First-principles data

crystal; symmetry; case; theory; remark; result
ordered Hf0.5Zr0.5O2; P-1, No. 2; Pd interstitial, alloy with ordered site occupancies; HSE06; -; "distance between Pd and its nearest neighbor O in the +3 charge state 1.96 Å; distance between Pd and its nearest neighbor O in the +2 charge state 1.98 Å; distance between Pd and its nearest neighbor O in the +1 charge state 2.12 Å; distance between Pd and its nearest neighbor O in the 0 charge state 2.07 Å; distance between Pd and its nearest neighbor O in the -2 charge state 2.12 Å"
rhombohedral BaTiO3; R3m; Pd on Ti's site; HSE06; this charge state isn't settled; "distance between Pd and its nearest neighbor O in the -3 charge state 2.19 Å; Pd dopant offset from the lattice site at q = -3 0.11 Å"